{"formula": "La4ZnIn3", "sg": "P4/mmm", "case": "(100) surface, ending in 2 In (out of ZnIn3) over 4 La", "xc": "r2SCAN", "work function Φ [eV]": 3.55}
{"formula": "CaAl4 intermetallic", "sg": "I4/mmm, #139", "case": "neutral aluminum-site vacancy, Wyckoff 4e, x = 0, y = 0, z = 0.39, aluminum-rich growth conditions", "xc": "r2SCAN", "formation energy before geometry optimization [eV]": 0.92}
{"formula": "ordered In0.5Al0.5P", "sg": "P-4m2, #115", "case": "magnesium-for-indium substitution", "xc": "r²SCAN with HSE06 band edges", "(0/−) CTL above the VBM [eV]": 0.07, "(0/−) CTL below the CBM [eV]": 2.20}
{"formula": "disilicon dinitride oxide (Si2ON2)", "sg": "Cmc2_1, #36", "case": "sodium-for-silicon substitution", "xc": "DD-RSH-CAM", "remark": "further charges may be stable", "(3+/+) CTL above the VBM [eV]": 2.17, "(3+/+) CTL below the CBM [eV]": 5.97, "(+/−) CTL above the VBM [eV]": 3.06, "(+/−) CTL below the CBM [eV]": 5.07, "(−/2−) CTL above the VBM [eV]": 3.57, "(−/2−) CTL below the CBM [eV]": 4.56}
{"formula": "AgSn2TeS3", "sg": "R-3m", "case": "(0001) surface, ending in half a plane of Sn over Te", "xc": "r²SCAN+rVV10", "computed electronic band gap of the surface [eV]": 0.10}
{"formula": "silver scandium sulfide (AgScS2)", "sg": "P-3m1, #164", "case": "fluorine-for-sulfur substitution", "xc": "HSE06", "(+/0) CTL above the VBM [eV]": 1.92, "(+/0) CTL below the CBM [eV]": 0.01}
{"formula": "Cr2AlC MAX phase", "sg": "P63/mmc", "case": "dilute Sr solute", "xc": "r2SCAN", "remark": "it replaces Al", "solution enthalpy at the solid solubility limit [eV]": 4.22, "relaxation volume ΔV_rel [Å³ per solute atom]": 15.7}
{"formula": "yttrium aluminum nitride (YAl7N8)", "sg": "Cm, #8", "case": "carbon-for-nitrogen substitution, on the 2a site, fractional coordinates 0.7, 0, 0.01", "xc": "r²SCAN with HSE06 band edges", "remark": "further charges may be stable", "photoluminescence linewidth at 300 K for recombination of a conduction-band electron with the defect in charge state 0 [eV]": 0.59}
{"formula": "Sc2CoIn intermetallic", "sg": "P4/mmm, #123", "case": "(100) facet, terminated by a half-occupied layer of Sc, with CoIn beneath", "xc": "r2SCAN", "γ_surf [J m⁻²]": 1.77}
{"formula": "defect chalcopyrite HgAl2Se4", "sg": "I-4", "case": "Mg on Al's site, site 2c at 0 0.5 0.25", "xc": "r²SCAN with HSE06 band edges", "photoluminescence linewidth at 300 K for recombination of a conduction-band electron with the defect in charge state 0 [eV]": 0.44}
{"formula": "alpha-copper(II) orthovanadate", "sg": "P-1, #2", "case": "(010) facet, terminated by a half-occupied layer of Cu, with O beneath", "xc": "r2SCAN", "energy of occupied surface states above the valence band maximum [eV]": 0.23, "energy separation of unfilled surface states below the conduction-band bottom [eV]": 0.49, "mean in-plane tensile surface stress [N/m]": -0.1}
{"formula": "TlBeSbCl6", "sg": "P3", "xc": "r²SCAN+rVV10", "E_hull [meV per atom]": 56, "cohesive energy (E_coh) [eV atom⁻¹]": 3.17, "mass per unit volume [g/cc]": 3.69, "formation enthalpy with spin-orbit coupling [eV atom⁻¹]": -1.269}
{"formula": "low quartz (silica)", "case": "tin-for-silicon substitution next to a sulfur-for-oxygen substitution", "xc": "r2SCAN", "(+/0) CTL above the VBM [eV]": 0.60}
{"formula": "thulium platinum antimonide (TmPtSb)", "sg": "F-43m, #216", "case": "interstitial hydrogen, under the most favorable growth conditions for the defect", "xc": "r²SCAN with HSE06 band edges", "ΔEf(q = +1) with the Fermi energy at the VBM [eV]": 1.72, "ΔEf(q = -1) with the Fermi energy at the VBM [eV]": 1.99}
{"formula": "tetragonal copper chromite", "sg": "I4_1/amd, #141", "case": "(110) facet, terminated by 2 O, with 2 Cr beneath, from the bulk band edges", "xc": "HSE06", "E_vac − E_CBM [eV]": 4.07}
{"formula": "RhPS", "sg": "Pca2_1, #29", "case": "(001) facet, S-terminated, with Rh beneath, from the bulk band edges", "xc": "r2SCAN", "E_vac − E_CBM [eV]": 4.09}